First-principles data

At the r2SCAN+rVV10 level, a gain peak (mostly the antisymmetric C-H stretch of CH3 bonded to N) in the infrared difference spectrum (after less before, reacting groups only, field normal to the surface, 20 cm-1 line width) of the step Zn-O-H* + Hf(NMe2)4 → Zn-O-Hf(NMe2)3* + HNMe2 (earlier: ZnMe2 binds at O-H and loses Me as CH4, then H2O replaces the grafted group's Me with OH, releasing CH4) on (101) surface of α-cristobalite SiO2 with 4.9 Q³ silanols/nm² (1.6 nm² supercell) (remark: such values missed their lab check in r2SCAN+rVV10; the product may have lower forms) shows a ν̃_harm of 3014 cm⁻¹.